Simulation summary

| formula | space group | case | method | remark | result |
|---|---|---|---|---|---|
| 3C-carborundum | - | Fe(C) center, +3 charge state with 3 unpaired spins, iron displaced to an interstitial-like position next to its vacated site, excluding scattering by free carriers | HSE06 (partly with r2SCAN force constants) + T-matrix and Boltzmann transport | the same calculation in r2SCAN missed its lab check on dopants that give free carriers; the defect's scattering is probably a little low; leaves out scattering by the defect's spin or reorientation; may not be converged in the phonon mesh; from a small supercell, whose images affect the defect strongly | lattice contribution to the thermal conductivity at room temperature with 1 × 10¹⁷ defects per cm³ 537 W/(m·K); κph (T = 300 K, n_def = 1 × 10¹⁸ cm⁻³) 508 W/(m·K); lattice thermal conductivity at room temperature for a defect concentration of 1 × 10¹⁹ cm⁻³ 370 W/(m·K); lattice contribution to the thermal conductivity at room temperature with 1 × 10²⁰ defects per cm³ 179 W/(m·K) |
| beta-Ga2O3 | C2/m | C on O's site, threefold (two tetrahedral Ga neighbors) O site, charge -1, 1 unpaired electron, no free-carrier scattering, 1e20 defects/cm³, averaged over directions | HSE06 (partly with r2SCAN force constants) + T-matrix and Boltzmann transport | the same calculation in r2SCAN missed its lab check on dopants that give free carriers; the defect's scattering is probably a little low; leaves out scattering by the defect's spin or reorientation | lattice thermal conductivity κL at room temperature including only the force-constant perturbation of the defect 15.3 W/(m·K) |
| C | Fd-3m | interstitial Cu, neutral, 1 unpaired electron | PBEsol (partly with r2SCAN force constants) + T-matrix and Boltzmann transport | the same calculation in r2SCAN missed its lab check; leaves out scattering by the defect's spin or reorientation; rough, as it's largely extrapolated to long waves; rough, as its electronic state depends on the k-points; the force constants are rough | lattice thermal conductivity (LTC) with 1 × 10^21 defects/cm^3 at room temperature 80.7 W/(m·K) |
| ZnInGaO4 (IGZO) | R3m, no. 160 | Co(Ga) center, chemically ordered model, uncharged defects at 1E20/cm³, 2 unpaired e⁻ per defect | PBEsol (partly with r2SCAN force constants) + T-matrix and Boltzmann transport | the same calculation in r2SCAN missed its lab check; leaves out scattering by the defect's spin or reorientation; the real, disordered material conducts heat much less well | lattice contribution to the thermal conductivity in the c direction at room temperature 16.6 W/(m·K) |
| GaN (gallium mononitride) | - | Ce(Ga) center, q = +1, defect density 1×10²⁰ cm⁻³, without phonon-carrier scattering, orientational average | HSE06 (partly with r2SCAN force constants) + T-matrix and Boltzmann transport | the same calculation in r2SCAN missed its lab check on dopants that give free carriers; the defect's scattering is probably a little low | kL (T = 300 K, boundary scattering length 20 nm) 16.4 W/(m·K); kL (T = 300 K, boundary scattering length 100 nm) 34.4 W/(m·K); kL (T = 300 K, boundary scattering length 1000 nm) 56.9 W/(m·K) |